Computed values

Calculations on rhombohedral F3 Mo1 Na3 O3 (R3) with r²SCAN (remark: without LO-TO splitting) yield a top optical phonon of 919 cm-1. Calculations on monoclinic Ca2 F8 Sr1 Zn1 (P2/m) with r²SCAN (remark: without LO-TO splitting) yield a top optical phonon of 419 cm-1.